DFT results

| Formula | Space group | Case | Theory | Result |
|---|---|---|---|---|
| Ti2VSnSe8 | #156 | with the lattice vectors of W2VSnSe8 | TM | total magnetic moment per atom 0.09 μ_B/atom |
| Al6TeO12 | #148 | - | GGA-PBEsol | atomic volume 9.1 Å^3/atom |
| La4Ge2SSe | #74 | ordered, space group Imma, 46% unlike pairs | GGA-PBEsol | ΔH_f -1.47 eV per atom |
| NaAlSiTe4 | I-4 | - | vdW-DF2 | directionally averaged hole effective mass (harmonic mean) 0.662 m_0 |
| Hf2NbAl | #63 | -3% uniaxial strain parallel to [001] | r²SCAN | electronic density of states near the Fermi level (within about 0.2 eV) 0.773 states/eV per atom; strain energy 8.904 meV/atom; σ_uniaxial (tensile > 0) -4.707 GPa |
| C4H16Cl6N2Pt | Immm | -2.4% uniaxial strain along [100] | MACE-MPA-0+D3(BJ) (machine-learned potential) | atomic volume 13.4 Å^3/atom |
| Ca4RhAg3 | #166 | - | r²SCAN | atomic volume 23.5 Å^3/atom |
| Mg4SnS2Se3 | #166 | - | PET-OMat-S (machine-learned potential) | elastic modulus C44 39.17 GPa; polycrystalline Poisson's ratio ν (Hill average) 0.257; v_L (polycrystal) 5.184 km/s; polycrystalline transverse sound velocity 2.967 km/s; Debye temperature from elastic constants 355.4 K |